Simulation summary

r2SCAN with HSE06 band edges gives the interface between YCo2 and 4H-SiC(000-1) (remark: this method failed its lab check) an Ec − EF at the interface of 1.53 eV and an EF − Ev at the interface of 1.60 eV.
r2SCAN+rVV10 predicts that Fd-3m germanium(100) covered by Pm-3m NdZn(100) has a shortest nearest-neighbor distance across the interface of 2.83 Å and a dipole-induced potential shift at the interface of -1.01 eV.
r2SCAN with HSE06 band edges gives the interface between tantalum nitride and boron phosphide (001) (remark: this method failed a lab check: a barrier's change between two contacts on one III–V crystal; this method failed a lab check: a barrier's change between two nitrides or other such compounds on Si or Ge) an Ec − EF at the interface of 1.07 eV and an EF − Ev at the interface of 0.87 eV.
r2SCAN+rVV10 gives I4/mmm MoSi2(001) on F-43m GaP(110) a shortest nearest-neighbor distance across the interface of 2.28 Å and a dipole-induced potential shift at the interface of -0.29 eV.
r2SCAN+rVV10 with HSE06 band edges gives the rock salt-structured lithium chloride (001)–CuAu(101) interface an Ec − EF at the interface of 4.38 eV.
HSE06 with spin–orbit coupling gives In0.625Al0.375P/Al0.1875Ga0.8125As0.75P0.25 on GaAs(001) a barrier height for electrons going from In0.625Al0.375P to Al0.1875Ga0.8125As0.75P0.25 of -0.023 eV, a barrier height for holes going from In0.625Al0.375P to Al0.1875Ga0.8125As0.75P0.25 of -0.430 eV, a theoretical energy gap of In0.625Al0.375P of 2.185 eV and a theoretical energy gap of Al0.1875Ga0.8125As0.75P0.25 of 1.731 eV.
r2SCAN+rVV10 predicts that P63/mmc Co(0001) on P-3m1 La2O3(0001) has a shortest nearest-neighbor distance across the interface of 2.14 Å and a dipole-induced potential shift at the interface of 1.88 eV.
As measured, Ni2Si on Si has a Schottky barrier for electrons of 0.75 eV (n-type, highest reported value). r2SCAN with HSE06 band edges gives the interface between dinickel silicide and silicon(111) (remark: this method failed its lab check) an Ec − EF at the interface of 0.31 eV and an EF − Ev at the interface of 0.81 eV.
r²SCAN gives a film of a-Be0.9P0.1O1.15 on 4H-SiC (remark: a learned potential made the glass) a mass density of the insulator of 2.327 g/cm^3 and an optical dielectric constant of the insulator of 2.501.
r2SCAN with HSE06's opening gives an a-SiO2/largely crystalline HfO2 stack with a dipole layer of 50% Ge/50% Ra oxide (remark: a learned potential made the glass) a theoretical band gap Eg of the slab of 4.483 eV.
r2SCAN+rVV10 gives monolayer HfS2 on Ta(111) (remark: the sheet didn't stay whole) an unrelaxed work of adhesion of 2.506 J/m², an interface distance d of 1.531 Å, a work function Φ of the contact of 3.926 eV and a ΔE_vac on adding the sheet of 1.148 eV.
r2SCAN with HSE06 band edges predicts that the interface between zirconium monoarsenide and aluminum nitride (000-1) (remark: this method failed its lab check) has an Ec − EF at the interface of 2.91 eV and an EF − Ev at the interface of 2.70 eV.
dielectric-dependent PBE0 predicts that amorphous Pr2Si2O7 on GaP (remark: a learned potential made the glass; this method failed its lab check; 4f levels left out) has a theoretical energy gap of the insulator of 6.764 eV.
r2SCAN+rVV10 gives a molybdenum disulfide/magnesium thioaluminate van der Waals heterostructure an Eb of 14.76 meV/Å^2, an interlayer separation of 3.454 Å and an interface dipole (ID) of 0.111 eV.
r2SCAN+rVV10 with HSE06 band edges predicts that I4/mmm tin(IV) fluoride (001) on top of Pa-3 ruthenium disulfide (100) has a barrier height for holes going from SnF4 to RuS2 of -4.86 eV and a barrier height for electrons going from RuS2 to SnF4 of -1.06 eV.
r2SCAN+rVV10 predicts that R-3m Ba3Nb2O8(01-12) covered by P4/mbm Nb3B2(100) has a shortest nearest-neighbor distance across the interface of 2.02 Å and a dipole-induced potential shift at the interface of 1.66 eV.
r²SCAN predicts that the interface between dizirconium silicide and SiGe(001) has an interfacial energy σ of 0.91 J/m².
r2SCAN+rVV10 with HSE06 band edges gives Cmcm NiB(110) on Pnma Sb2Se3(100) (remark: this method failed a lab check: a barrier's change between two metals on one substrate) an Ec − EF at the interface of 0.32 eV and an EF − Ev at the interface of 1.02 eV.
a dielectric-dependent hybrid with spin–orbit coupling gives the Bi0.5La0.5ScO3–KNb0.25Ta0.75O3 heterointerface grown on Bi0.5La0.5ScO3(001) (remark: this method failed a lab check: barrier for electrons) a barrier height for electrons going from Bi0.5La0.5ScO3 to KNb0.25Ta0.75O3 of -1.190 eV.
r²SCAN gives largely disordered AlCd on amorphous ZrO2 (remark: a learned potential made the glass) a separated-electrode WF of 4.089 eV and an unrelaxed W_sep of 1.628 J/m².
dielectric-dependent PBE0 gives a film of a-SiO0.8N0.8 on silicon (remark: a learned potential made the glass; this method failed its lab check) a theoretical energy gap of the insulator of 6.428 eV.
r²SCAN predicts that GaW on an a-Al2O3 substrate (remark: a learned potential made the glass) has a separated-electrode WF of 4.380 eV and an unrelaxed W_sep of 0.664 J/m².
a dielectric-dependent hybrid with spin–orbit coupling gives the sodium tantalate–LaIn0.5Al0.5O3 heterointerface grown on LaGaO3(001) (remark: this method failed a lab check: barrier for electrons) a barrier height for electrons going from NaTaO3 to LaIn0.5Al0.5O3 of 2.283 eV.
r2SCAN+rVV10 with HSE06 band edges predicts that R-3m RbNdS2(10-14) on F-43m GaSb(110) (remark: 4f levels left out) has a barrier height for holes going from RbNdS2 to GaSb of -1.85 eV and a barrier height for electrons going from GaSb to RbNdS2 of 0.61 eV.
HSE06 with spin–orbit coupling predicts that InP/MgS0.25Se0.75 on InP(110) has a barrier height for holes going from InP to MgS0.25Se0.75 of 1.458 eV, a theoretical energy gap of InP of 1.384 eV and a theoretical energy gap of MgS0.25Se0.75 of 3.614 eV.
r2SCAN+rVV10 predicts that C2/m magnesium metavanadate (10-1) covered by P63/mmc Ti2AlN(0001) has a shortest nearest-neighbor distance across the interface of 1.97 Å and a dipole-induced potential shift at the interface of -0.20 eV.
dielectric-dependent PBE0 predicts that a film of a-Tm0.7Sc0.3O0.91N0.39 on gallium nitride (remark: a learned potential made the glass; 4f levels left out) has a theoretical energy gap of the insulator of 3.812 eV.
a dielectric-dependent hybrid with spin–orbit coupling gives β-Al0.5Ga1.5O3/β-AlIn0.25Ga0.75O3 on β-Al0.5Ga1.5O3(001) (remark: this method failed a lab check: barrier for holes) a barrier height for holes going from β-Al0.5Ga1.5O3 to β-AlIn0.25Ga0.75O3 of 0.133 eV.
HSE06 with spin–orbit coupling predicts that the zinc oxide–Mg0.125Cd0.0625Zn0.8125O heterointerface grown on ZnO(0001) (remark: this method failed a lab check: barrier for holes) has a barrier height for holes going from ZnO to Mg0.125Cd0.0625Zn0.8125O of 0.062 eV.
In the lab, W on Al2O3 shows a Schottky barrier for electrons of 3.9 eV (film, STM hot-electron injection). r2SCAN+rVV10 with HSE06 band edges gives W(110) on Al2O3(11−20) (corundum structure) an Ec − EF at the interface of 2.99 eV.
r2SCAN+rVV10 with HSE06 band edges gives Pm-3m cesium lead chloride (100) on top of Cmcm silver copper sulfide (010) a barrier height for holes going from CsPbCl3 to AgCuS of -0.63 eV.
r²SCAN predicts that Ta3In on an a-SiO2 substrate (remark: a learned potential made the glass) has a Φm,eff of 4.091 eV, a separated-electrode WF of 4.321 eV and an unrelaxed W_sep of 0.438 J/m².